CsRb3IrCuC4 (P3m1) was studied in HSE03 (remark: doubtful: it includes the strain energy of another functional's geometry), where its energy of mixing from Rb4IrCuC4 and Cs4IrCuC4 in the P-3m1 structure equals 3.431 meV/atom.